DFT results

Rh2NiYSi2 (space group Imma); r²SCAN+rVV10, for the best-conducting or the mean polarisation; Epl of the lowest plasmon mode (best-conducting or average polarization) 19.07 eV
BiLu2O2 (space group I4/mmm); r²SCAN+rVV10, for the best-conducting or the mean polarisation; Epl of the lowest plasmon mode (best-conducting or average polarization) 2.36 eV
ThBaTe2 (space group P6_3/mmc); r²SCAN, for the best-conducting or the mean polarisation; Epl of the lowest plasmon mode (best-conducting or average polarization) 11.42 eV
D023 ZrAl3 (space group I4/mmm); r²SCAN, for the best-conducting or the mean polarisation; Epl of the lowest plasmon mode (best-conducting or average polarization) 16.47 eV
A15 Nb3Te; r²SCAN+rVV10, for the best-conducting or the mean polarisation; Epl of the lowest plasmon mode (best-conducting or average polarization) 20.68 eV
SnIrSc (space group P-62m); r²SCAN, for the best-conducting or the mean polarisation; Epl of the lowest plasmon mode (best-conducting or average polarization) 1.38 eV
Al4Pt2Li (space group R-3m); r²SCAN, for the best-conducting or the mean polarisation; Epl of the lowest plasmon mode (best-conducting or average polarization) 2.70 eV
AuLi5K4 (space group I4/mmm); r²SCAN, for the best-conducting or the mean polarisation; Epl of the lowest plasmon mode (best-conducting or average polarization) 4.23 eV
Al2Pd (space group Fm-3m), wavelength: 633, thickness: 10; PBEsol, for the best-conducting or the mean polarisation; Epl of the lowest plasmon mode (best-conducting or average polarization) 2.63 eV
Al2PdMg3Ca3 (space group P-62m), wavelength: 532, thickness: 10; r²SCAN, for the best-conducting or the mean polarisation; Epl of the lowest plasmon mode (best-conducting or average polarization) 11.34 eV
NiAs-type BeTe (space group P63/mmc); r²SCAN+rVV10, for the best-conducting or the mean polarisation; Epl of the lowest plasmon mode (best-conducting or average polarization) 18.05 eV
Lu4Ni2C4N (space group Pmm2); r²SCAN+rVV10, for the best-conducting or the mean polarisation; Epl of the lowest plasmon mode (best-conducting or average polarization) 17.44 eV
Mo3SiP2 (space group P-6m2), wavelength: 633, thickness: 10; r²SCAN, for the best-conducting or the mean polarisation; Epl of the lowest plasmon mode (best-conducting or average polarization) 22.23 eV
Ni2YSi2 (space group I4/mmm); r²SCAN, for the best-conducting or the mean polarisation (remark: above a zero of ε1 at 2.81 eV that is too damped to count); Epl of the lowest plasmon mode (best-conducting or average polarization) 17.14 eV
AuGa8 (space group R-3m); r²SCAN, for the best-conducting or the mean polarisation; Epl of the lowest plasmon mode (best-conducting or average polarization) 14.34 eV
SrMgIn6 (space group Fm-3m); r²SCAN, for the best-conducting or the mean polarisation; Epl of the lowest plasmon mode (best-conducting or average polarization) 11.40 eV
NiLi2Ge (space group F-43m); r²SCAN, for the best-conducting or the mean polarisation; Epl of the lowest plasmon mode (best-conducting or average polarization) 15.30 eV
In2ZnLi2 (space group R-3m); r²SCAN, for the best-conducting or the mean polarisation; Epl of the lowest plasmon mode (best-conducting or average polarization) 11.24 eV
Ga7Nb2C (space group R-3m); r²SCAN, for the best-conducting or the mean polarisation; Epl of the lowest plasmon mode (best-conducting or average polarization) 15.61 eV
hexagonal CuSe; r²SCAN, for the best-conducting or the mean polarisation; Epl of the lowest plasmon mode (best-conducting or average polarization) 1.60 eV
Zr2Sc2PbO6 (space group I4/mmm); r²SCAN, for the best-conducting or the mean polarisation; Epl of the lowest plasmon mode (best-conducting or average polarization) 13.65 eV
Hg2Cs (space group Imma), wavelength: 555, thickness: 10; PBEsol, for the best-conducting or the mean polarisation (remark: above a zero of ε1 at 1.70 eV that is too damped to count); Epl of the lowest plasmon mode (best-conducting or average polarization) 6.05 eV
BeNb2B2 (space group Cmcm); r²SCAN, for the best-conducting or the mean polarisation; Epl of the lowest plasmon mode (best-conducting or average polarization) 22.41 eV
In2Ba7SbN2 (space group Cmmm); r²SCAN+rVV10, for the best-conducting or the mean polarisation; Epl of the lowest plasmon mode (best-conducting or average polarization) 9.50 eV